Task: estimate the r2SCAN result for Sr3TiNb2O10 (Cmcm) (remark: without LO-TO splitting).
Answer: highest zone-center phonon frequency 845 cm⁻¹

Task: estimate the r2SCAN result for Na2CaZrF8 (I-4) (remark: without LO-TO splitting).
Answer: highest zone-center phonon frequency 522 cm⁻¹

Task: estimate the r²SCAN+D4 result for LiAl(CN2)2 (I-42d) (remark: without LO-TO splitting).
Answer: highest zone-center phonon frequency 2322 cm⁻¹

Task: estimate the r²SCAN+rVV10 result for K3Be4(P3O10)(PO4)2 (C2) (remark: without LO-TO splitting).
Answer: highest zone-center phonon frequency 1281 cm⁻¹

Task: estimate the HSE06 result for Li3Sb (Fm-3m) (remark: without LO-TO splitting).
Answer: highest zone-center phonon frequency 340 cm⁻¹

Q: What does r2SCAN give for AgRhS2 (C2/m) (remark: without LO-TO splitting)?
A: The highest zone-center phonon frequency is 372 cm⁻¹.

Task: estimate the r2SCAN result for InHfNbN4 (Ima2) (remark: without LO-TO splitting).
Answer: highest zone-center phonon frequency 780 cm⁻¹

Q: What does r²SCAN+rVV10 give for NaLiRa2F6 (Fm-3m) (remark: without LO-TO splitting)?
A: The highest zone-center phonon frequency is 415 cm⁻¹.

Q: What does r²SCAN+rVV10 give for Ta2O3(C2O4)2 (C2/m) (remark: without LO-TO splitting)?
A: The highest zone-center phonon frequency is 1737 cm⁻¹.

Q: What does r²SCAN+rVV10 give for SnIBr (Pnma) (remark: without LO-TO splitting)?
A: The highest zone-center phonon frequency is 165 cm⁻¹.

Task: estimate the r2SCAN result for rhombohedral PbZrO3 (R3c) (remark: without LO-TO splitting).
Answer: highest zone-center phonon frequency 786 cm⁻¹

Q: What does r2SCAN give for NaLiNb2N4 (R-3m) (remark: without LO-TO splitting)?
A: The highest zone-center phonon frequency is 671 cm⁻¹.